Pt6GeSi2 (Fmmm), -0.8% biaxial strain in the (001) plane; rSCAN; computed bandgap energy: 0.0 eV